Task: estimate the r²SCAN result for NiCoCaAs2 [I-4m2].
Answer: density of states within about 0.2 eV of the Fermi level 0.418 states/eV per atom, spin polarisation near the Fermi level -21.06 % and largest spin moment on one atom 1.284 μB